crystal	functional	remark	result
the reaction RuO(MeCp)* → Ru(MeCp)* + O* on Ru(0001)	harmonic transition-state theory on r²SCAN+rVV10//rev-vdW-DF2	the same calculation in rev-vdW-DF2 missed its lab check on barriers	base-10 logarithm of the forward reaction rate constant in s⁻¹ at 200 °C 11.0; base-10 logarithm of the forward reaction rate constant in s⁻¹ at 300 °C 11.3; base-10 logarithm of the forward reaction rate constant in s⁻¹ at 400 °C 11.5; log10 of the backward rate constant in site⁻¹ s⁻¹ at 300 °C and unit coverages 4.9
the reaction CH3CHO* + O* → CH2CHO* + OH* on Mo(110)	harmonic transition-state theory on rev-vdW-DF2	this method missed its lab check on barriers	log10 of the forward rate constant in site⁻¹ s⁻¹ at 200 °C and unit coverages -1.0; log10 of the forward rate constant in site⁻¹ s⁻¹ at 300 °C and unit coverages 1.4; log10 of the forward rate constant in site⁻¹ s⁻¹ at 400 °C and unit coverages 3.0; log10 of the backward rate constant in site⁻¹ s⁻¹ at 300 °C and unit coverages 6.9